tetragonal NiCuGa [P4mm, No. 99]; r²SCAN; density ρ 8.98 g cm⁻³; cohesive energy of the solid 3.99 eV atom⁻¹; DOS at EF 0.402 per eV per atom
Rb2CdO2 [Pbcn]; r²SCAN; density ρ 4.94 g cm⁻³; E_hull (compound itself excluded from the hull) -23 meV atom⁻¹; cohesive energy of the solid 2.90 eV atom⁻¹
monoclinic Li2BiO2(OH) [P21/m, No. 11]; r2SCAN+D4; density ρ 5.54 g cm⁻³; E_hull (compound itself excluded from the hull) 24 meV atom⁻¹
KW2O6 [P4/mmm]; r²SCAN; density ρ 7.26 g cm⁻³; E_hull (compound itself excluded from the hull) 31 meV atom⁻¹; cohesive energy of the solid 6.10 eV atom⁻¹; DOS at EF 0.16 per eV per atom
K2NiF4-type Ba2ZrS4; r2SCAN+rVV10; density ρ 4.23 g cm⁻³; E_hull (compound itself excluded from the hull) -2 meV atom⁻¹; cohesive energy of the solid 5.50 eV atom⁻¹
tetragonal Pd2Hg [I4/mmm, No. 139]; r²SCAN; density ρ 13.71 g cm⁻³; E_hull (compound itself excluded from the hull) 29 meV atom⁻¹; cohesive energy of the solid 3.06 eV atom⁻¹; DOS at EF 0.35 per eV per atom
hexagonal KNa3S4 [P-6m2, No. 187]; r²SCAN; density ρ 1.99 g cm⁻³; E_hull (compound itself excluded from the hull) 23 meV atom⁻¹; cohesive energy of the solid 3.01 eV atom⁻¹
cubic LiScAl6 [Fm-3m, No. 225]; r²SCAN; density ρ 2.66 g cm⁻³; E_hull (compound itself excluded from the hull) 12 meV atom⁻¹; cohesive energy of the solid 3.67 eV atom⁻¹; DOS at EF 0.32 per eV per atom
C15 LaOs2; r²SCAN; density ρ 14.98 g cm⁻³; E_hull (compound itself excluded from the hull) 87 meV atom⁻¹; cohesive energy of the solid 6.75 eV atom⁻¹; DOS at EF 1.07 per eV per atom
hexagonal SrGaSi [P63/mmc, No. 194]; r²SCAN; density ρ 4.30 g cm⁻³; E_hull (compound itself excluded from the hull) -4 meV atom⁻¹; cohesive energy of the solid 3.65 eV atom⁻¹; DOS at EF 0.34 per eV per atom
rhombohedral Li3Al2Nb3O12 [R3, No. 146]; DFT-LDA; density ρ 4.70 g cm⁻³
TlB6 [Pm-3m]; r²SCAN; density ρ 5.86 g cm⁻³; E_hull (compound itself excluded from the hull) 246 meV atom⁻¹; cohesive energy of the solid 5.36 eV atom⁻¹; DOS at EF 0.41 per eV per atom
sulvanite-type copper tantalum selenide; r2SCAN+rVV10; density ρ 6.45 g cm⁻³; E_hull (compound itself excluded from the hull) -68 meV atom⁻¹; cohesive energy of the solid 4.51 eV atom⁻¹
orthorhombic SiBr2 (silicon dibromide) [Pnma, No. 62]; optB86b-vdW; density ρ 3.22 g cm⁻³; E_hull (compound itself excluded from the hull) 35 meV atom⁻¹
Na5PbSb [P4/mmm]; r²SCAN; density ρ 3.54 g cm⁻³; E_hull (compound itself excluded from the hull) 140 meV atom⁻¹; cohesive energy of the solid 1.83 eV atom⁻¹; DOS at EF 0.47 per eV per atom
orthorhombic VCoB3 [Cmcm, No. 63]; r²SCAN; density ρ 5.65 g cm⁻³; E_hull (compound itself excluded from the hull) 341 meV atom⁻¹; cohesive energy of the solid 5.83 eV atom⁻¹; DOS at EF 0.42 per eV per atom